Q: What does RPA@r2SCAN give for hexagonal VSrB₄ (P6/mmm)?
A: The ΔEf is -0.3 eV atom⁻¹.

Task: estimate the GGA-PBEsol result for orthorhombic In₂BNAs₂ (Imm2).
Answer: volume per atom 19 Å^3/atom

Q: What does LDA give for rhombohedral GaTiCl₆ (R3̄) (remark: without LO-TO splitting)?
A: The maximum zone-center phonon frequency (no LO-TO splitting) is 301 cm⁻¹.

Task: estimate the r²SCAN result for Hg5Se3Te2 (Imm2) (at 2 GPa).
Answer: lattice parameter a 4.439 Å, unit cell dimension b 22.16 Å, c lattice constant 6.231 Å, crystallographic density Dx 8.101 g/cm³, mean nearest-neighbour (NN) spacing 2.665 Å and shortest Hg–neighbor distance in the first coordination shell 2.625 Å

Task: estimate the r²SCAN result for orthorhombic MnZn₃O₄ (Pmmm).
Answer: calculated band gap Eg 0.0 eV

Task: estimate the HSE06 result for RuCu3Al3 (R3m) (-1% uniaxial strain along [11-20]).
Answer: calculated band gap Eg 0.0 eV

Q: What does vdW-DF-cx give for trigonal PtNbHfS₆ (P3m1) (-3% (0001) biaxial strain)?
A: The near-Fermi-level density of states (DOS, window half-width ≈ 0.2 eV) is 0.256 states/eV per atom.

Q: What does vdW-DF-C09 give for rhombohedral Ti₄C₃O (R3̄m)?
A: The near-Fermi-level density of states (DOS, window half-width ≈ 0.2 eV) is 0.369 states/eV per atom.